First-principles data

Calculations on CaCu5-type NdPt5 with PBEsol+SOC yield a density of states within about 0.4 eV of the Fermi level of 1.531 states/eV per atom, a largest spin moment on one atom of 2.936 μB and a largest orbital moment on one atom, in size of 1.557 μB.